Calculated properties

amorphous InGaZnO4 cooled from the melt at 270 K/ps, Zn atom (bonded to 4 O; 2.90 Å from the defect) at interstitial H (charge -1; as a hydroxyl; nearest metals Ga at 2.5 Å, Ga at 2.6 Å, Zn at 2.6 Å, Ga at 2.8 Å and Zn at 2.9 Å); LAK on r2SCAN geometries (remark: such values missed their lab check; a learned potential made the glass; it may ionize in a larger cell; metals trap two of the electrons, and in HSE06 such forms are almost never as stable as charge +1); ⁶⁷Zn NQCC (C_Q): 23.6 MHz